First-principles data

Sc2 Se2 Te1 (space group R3̄m, rhombohedral), nanosheet, 2 layers
functional: rVV10
cleavage energy: 0.34 J m-2

ordered Mg₀.₅Zn₀.₅O (space group P3m1, trigonal), under -1% of biaxial strain in the (0001) plane
functional: WC
calculated widest DOS gap near the Fermi level EF: 1.765 eV
calculated ε(lowest unoccupied) − ε(highest occupied): 1.765 eV
expt.: Mg0.5Zn0.5O (alloy): band gap 4.5 eV (film)

Al2 La1 O6 Y1 (space group R32, rhombohedral), Ge_Al defect, 1 in 8
functional: HSE06+D3(BJ)-ATM
remark: doubtful
cell spin magnetic moment: 0.250 μ_B
maximum site-projected spin moment: 0.015 μ_B

α-As₂Te₃, (100) facet, 20.9 Å film
functional: PET-MAD-S 1.6 (machine-learned potential)
specific surface energy: 0.09 J m-2